When a freestanding (010)-oriented Hf₀.₅Zr₀.₅O₂ thin film 8 cation layers thick, cut from the ferroelectric orthorhombic Pca2_1 phase (polar axis: c, ordering: alternate Hf and Zr planes, adsorbates: none) is calculated with r2SCAN+rVV10 (remark: not checked against measurements; the k-mesh can miss a band edge), the ionisation energy (mean of both faces) is 7.40 eV, the electron affinity (mean of both faces) is 3.21 eV and the calculated band gap (counting any surface states) is 4.19 eV. We ran TASK on r2SCAN+rVV10 geometries on a shorted capacitor of wurtzite AlN (0001) between N-ended HfN(111) electrodes (8 cation planes thick, rock-salt HfN strained to fit the film, abrupt single-domain model) (remark: not checked against measurements) and found that its out-of-plane electric field in the film (negative if it opposes the polarization) is 10.1 MV/cm. When ZrCl⁺ formation from gas-phase ZrFCl (e⁻ + ZrFCl → ZrCl⁺ + F + 2e⁻) is calculated with r2SCAN-D4//ωB97X-D3(BJ) (remark: not checked against measurements), the thermochemical threshold energy at 0 K is 13.43 eV. We ran harmonic transition-state theory on RPBE//rev-vdW-DF2 on surface decomposition of CH₃N(CH₃)CH₂CHN(CH₂)CH₃* to CH₃N(CH₃)CH₂CHN(CH₂)CH₂* + H* on the Si termination of NiSi₂(111) (remark: the barrier may be too low, as DFT didn't follow the whole path) and found that its log10 of the forward rate constant in s⁻¹ (200 °C) is 7.2, its log10 of the forward rate constant in s⁻¹ (300 °C) is 8.2, its log10 of the forward rate constant in s⁻¹ (400 °C) is 9.0 and its log10 of the backward rate constant in s⁻¹ (300 °C, per site at unit coverages) is 5.3. When the reaction [C5H7O2]* + MoO2Cl2 → Cl* + [C5H7O2]MoO2Cl* at a full inhibitor layer of acetylacetone (enol) (bound by Hacac → C5H7O2* + ½ H2; 3.3 per nm²) on bare Mo(110) (1.54 nm² cell) is calculated with r2SCAN+rVV10 (remark: not checked against measurements; an unconfirmed saddle; the adsorbed precursor is ionized, so this holds only at about one per cell), the activation barrier (from the adsorbed state) is 1.44 eV. When the reaction SiI* → I* + Si* on Si-terminated hexagonal MoSi2(10-11) is calculated with rev-vdW-DF2 (remark: this method missed its lab check; the barrier may be too low, as DFT didn't follow the whole path), the activation barrier from the adsorbed reactant is 0.37 eV. When the gas-phase dissociation GeHMeCl⁻ → GeHMe + Cl⁻ is calculated with ωB97M-V//ωB97X-D3(BJ) (remark: not checked against measurements), the dissociation energy at 0 K is 1.62 eV. When the TS1 structure for attack of HCl on Ge(OGeH₃)(OH)₂-OGeH₃ (a molecular model of GeO₂) leading to Ge–O cleavage in water (3 further explicit waters, etchant at 1 mol/L, its parts already together, associative path; at this point: Ge-Cl forms and H transfer) is calculated with B3LYP-D4/C-PCM, the Ge-O distance (bond to the leaving group) is 1.871 Å, the magnitude of the imaginary frequency is 422 cm-1, the Ge-Cl distance (forming bond) is 2.486 Å and the angle between the forming bond and the bond to the leaving group is 176 degrees. We ran LC-ωPBE-D3(BJ)/SMD//B3LYP-D4 on the wet-etch step in which aqueous OH⁻ breaks the Ga-Sb bond of the GaSb cluster model Ga(OH)₂(H₂O)-SbH₂ (with 3 extra water molecules treated explicitly, 1 mol L⁻¹ etchant, via hydrolysis) (remark: this method missed its lab check; the change with temperature is unreliable; the metal has fewer neighbors than in many solids, so may react far more easily than its film; the metal may hold too few waters; ωB97M-V's barriers on metals are below measured ones) and found that its log10 of the Eyring rate per bond in s⁻¹ (80 °C, 1 mol/L of etchant) is 1.1. When the gas-phase dissociation Ta(NMe2) → Ta + NMe2 is calculated with CCSD(T)//ωB97X-D3(BJ) (remark: not checked against measurements; an atom's spin-orbit lowering may be too small), the bond dissociation energy at 0 K is 3.56 eV. We ran B3LYP-D4/C-PCM on the third transition state in the aqueous cleavage of the Si-H bond of Si(SiH3)(PH2)(OH)-H (a cluster model of silicon with phosphorus) by OH⁻ (3 further explicit waters, etchant at 1 mol/L, associative path; at this point: H transfer) and found that its Si-H distance (bond to the leaving group) is 3.411 Å and its magnitude of the imaginary frequency is 994 cm-1. We ran rev-vdW-DF2 on the dissociation of adsorbed CH₃CHCHC into adsorbed CH₃CCHC and H on the Co/Si-terminated CoSi(100) surface (remark: this method missed its lab check) and found that its activation barrier from the adsorbed reactant is 0.78 eV. When the reaction Ni(cyclo[C(CHCH3)CHCHCHCH])* → Ni* + cyclo[C(CHCH3)CHCHCHCH]* on Al/Ni-terminated NiAl(110) precovered with 2.1 I per nm² (0.94 nm² surface supercell) is calculated with harmonic transition-state theory on r2SCAN+rVV10//rev-vdW-DF2 (remark: the same calculation in rev-vdW-DF2 missed its lab check on clean surfaces' barriers; only an estimate, as no saddle converged), the log10 of the forward rate constant in s⁻¹ (200 °C) is -5.3, the log10 of the forward rate constant in s⁻¹ (300 °C) is -2.2, the log10 of the forward rate constant in s⁻¹ (400 °C) is 0.0 and the log10 of the backward rate constant in s⁻¹ (300 °C, per site at unit coverages) is 3.8. When a Fe interstitial in rhombohedral IGZO [No. 160] (ordered structure, charge state +3, 5 unpaired electrons, phonon-carrier scattering neglected, defect concentration 1×10²⁰ cm⁻³, directionally averaged) is calculated with r2SCAN + T-matrix and Boltzmann transport (remark: this method missed its lab check on dopants that give free carriers; the defect's scattering is probably a little low; leaves out scattering by the defect's spin or reorientation; the real, disordered material conducts heat much less well), the lattice thermal conductivity at 200 K is 25.4 W/(m K), the lattice thermal conductivity at 400 K is 12.5 W/(m K) and the lattice thermal conductivity at 600 K is 8.56 W/(m K). We ran CCSD(T)//ωB97X-D3(BJ) on the gas-phase dissociation MoO2FCl → MoO2F + Cl (remark: not checked against measurements; some of this molecule's thresholds have a large triples correction) and found that its bond dissociation energy at 0 K is 4.23 eV. We ran PBE0-D3(BJ) on the gas-phase reaction Co(MeCp)2 + H2O → Co(MeCp)(OH) + MeCpH (remark: not checked against measurements; a ground state's spin is unsure; the products need a change of spin; the barrier from the reactants' complex may be much higher) and found that its activation enthalpy at 298 K (one step, from separated reactants) is 104.0 kJ/mol and its activation entropy at 298 K and 1 bar (one step, from separated reactants) is -141 J/(mol K).